Simulation summary

r2SCAN+rVV10 gives CdS [Pm-3n] a valence-band separation Ev1 − Ev2 of 0.00 eV.
r2SCAN+rVV10 predicts that the lanthanum copper telluride LaCuTe2 [P21/c, no. 14] has an electric field gradient Vzz at La of -6.53 ×10²¹ V/m², an EFG asymmetry parameter η at the La site of 0.16, a magnitude of CQ(La) of 32.5 MHz, a highest La NQR frequency of 6.95 MHz, an electric field gradient Vzz at Cu of 1.09 ×10²¹ V/m² and an EFG asymmetry parameter η at the Cu site of 0.42.